DFT results

Crystal	Symmetry	Case	Theory	Remark	Apparent carrier density from the size of the mean Hall coefficient at 295 K [×10²² cm⁻³]	Hall mobility at 295 K per nm of mean free path [cm²/(V s)]
TaCr<sub>2</sub>	Fd-3m, #227	DFT-r2SCAN optimised crystal structure	HSE06 + Boltzmann transport with a constant mean free path	the same calculation in r2SCAN missed its lab check	7.95	0.736
HfRuSi	P-62m	r2SCAN structure	LAK + Boltzmann transport with a constant mean free path	the same calculation in r2SCAN missed its lab check; so anisotropic that a polycrystal's value can lie far from the mean	1.22	3.31
LaMg<sub>2</sub>Ni	Cmcm, #63	at the r2SCAN equilibrium geometry, lattice constants ordered a < c < b	LAK + Boltzmann transport with a constant mean free path	the same calculation in r2SCAN missed its lab check; so anisotropic that a polycrystal's value can lie far from the mean	1.67	1.82
SrPb3	Pm-3m	r2SCAN structure	r²SCAN + Boltzmann transport with a constant mean free path	this method missed its lab check; the lattice has imaginary phonons at 295 K in one or more functionals	0.215	11.5